compound & space group & case & theory & remark & result \\
\hline
free-standing HfO2 slab (parent phase: tetragonal P42/nmc, orientation: (001), cation layers: 8) & - & pristine surface, indexed using lattice parameters 3.6, 3.6 and 5.2 Å & one-shot HSE06 on r²SCAN+rVV10 orbitals and geometries & not checked against measurements & surface energy per unit area (mean of both faces) 1.34 J/m²; energy above the bulk monoclinic (P21/c) polymorph 420.4 meV per cation; energy of the parent bulk crystal relative to the bulk monoclinic (P21/c) phase 155.5 meV per cation \\
amorphous In-Ga-Zn oxide (In:Ga:Zn = 4:2:3) & - & O atom (bonded to 3 In at 2.03 to 2.11 Å), defect-free, quenched sample 3 & LAK on r²SCAN geometries & such values missed their lab check; a learned potential made the glass & ¹⁷O quadrupole coupling constant (C_Q) 4.19 MHz \\
Cu(111) (clean surface) & - & pentakis(dimethylamido)tantalum adsorbed, surface cell area 0.88 nm² & r²SCAN+rVV10 & crowded by its periodic images & μ_cell(after adsorption) − μ_cell(before adsorption), positive for the positive end outward 0.65 e Å; Δφ on adsorption -1.34 eV; ΔZPE for adsorption -0.07 eV; ΔS_ads^harm at 250 °C, 1 bar -200 J/(mol K) \\
amorphous InGaZnO4 (cooled at 270 K/ps) & - & O atom (bonded to 2 In, 1 Ga and 1 Zn at 1.99 to 2.20 Å), defect-free, quenched sample 8 & DFT (r2SCAN) & such values missed their lab check; a learned potential made the glass & ¹⁷O quadrupole coupling constant (C_Q) -2.57 MHz; quadrupolar asymmetry parameter η_Q 0.35 \\
HfCl4 on clean Co(0001) & - & associative (non-dissociative) adsorption at 1.19 nm⁻² & r²SCAN+rVV10 & this method missed its lab check & adsorption energy E_ads (negative = exothermic) -2.19 eV \\
Rh_Ni in a-Ni50Ta50 & - & averaged over sites & DFT (r2SCAN) & not checked against measurements; a learned potential made the glass; only 2 sites gave a value & formation energy of the substitutional atom, bulk Rh and Ni references -0.33 eV \\
atomic boron overlayer on the tungsten (110) surface & - & supercell area of 1.14 nm² & rev-vdW-DF2 & - & φ (coverage 14.9 nm⁻²) 5.69 eV; mean Bader charge per adsorbate at 14.9 per nm² -0.36 e; φ (coverage 16.7 nm⁻²) 5.82 eV; mean Bader charge per adsorbate at 16.7 per nm² -0.33 e; φ (coverage 23.7 nm⁻²) 5.61 eV; mean Bader charge per adsorbate at 23.7 per nm² -0.28 e \\
substitutional F at the O site in a-InGaZnO with In:Ga:Zn = 1:1:2 & - & at an O position whose bonds measured 1.80 and 1.88 Å to Ga and 1.96 Å to Zn before the defect was introduced & HISS & a learned potential made the glass; not checked against measurements; one site in one model & E_c − ε(1−/1+) -0.16 eV \\
O vacancy with added S near the amorphous Al2O3/amorphous InGa3Zn2O8 interface & - & in the amorphous InGa3Zn2O8, 0.3 Å away from interface 1 & hybrid DFT (HSE06) & one site in one model; includes a wider rearrangement of the stack; a lower structure may be missing; not checked against measurements & detachment energy of sulfur as a free atom, with the charge state staying at +2 1.18 eV; sulfur binding energy (positive when bound, relative to the free atom) for E_F at the bottom of the conduction band of amorphous InGa3Zn2O8 3.44 eV \\
CuAu-type In0.5Ga0.5As & - & H–vacancy defect pair (H_i–Va_As), In and Ga in alternate (001) planes (the real alloy is mostly random), charge 0, atom: Ga with 1 H at 1.57 Å and 3 As at 2.46 Å, 1.6 Å from the defect & PBEsol ΔSCF on r²SCAN geometries & such values missed their lab check, which had only other elements; one k-point can split like atoms by about 0.3 eV & Ga 2p core-level shift (CLS) referenced to the ideal bulk crystal -0.37 eV \\
a free-standing (10-10) film of 6 cation layers cut from wurtzite (P63mc) GaN & - & 2×1 cell, with 2 H2O taken up on each face per 33 Å² cell & one-shot HSE06 on r²SCAN+rVV10 orbitals and geometries & not checked against measurements & E_rel (refs. bulk P63mc WZ and free H2O, 0 K) -82.0 meV per cation \\
H⁻ + ZnF⁺ ion-pair channel of gas-phase ZnHF under electron impact & - & - & CCSD(T)//ωB97X-D3(BJ) & not checked against measurements & 0 K thermochemical threshold energy 12.10 eV \\
molecular O2 interstitial defect in amorphous GaZnO (Ga/Zn = 1/1) & - & charge -1, as a superoxide ion, with O bonded to Ga at 2.14 Å, and O bonded to Ga at 2.14 Å & DFT (r2SCAN) & a learned potential made the glass & r(O–O) 1.322 Å; highest harmonic wavenumber of the defect with the host atoms frozen 1184 cm-1; Bader charge averaged over those O atoms -0.42 e \\
the reaction Mo(N(CH3)2)* → Mo(CH3NCH2)* + H* on Mo/N-terminated β-Mo2N(001) & - & - & r²SCAN+rVV10//rev-vdW-DF2 & this method puts whole depositions too far uphill & reaction energy relative to isolated adsorbed species, without coadsorbate interactions -0.18 eV \\
gaseous NEt2 & - & name: diethylaminyl radical & CCSD(T)//ωB97X-D3(BJ) & not checked against measurements; spin-contaminated & first vertical ionization energy 9.34 eV \\
AlIr & Pm-3m, #221 & freestanding 0.42 nm thick membrane with (110) surface orientation, made, 2-layer slab & DFT (r2SCAN) & - & relaxed interlayer distance between layers 1 and 2 from the top 2.091 Å \\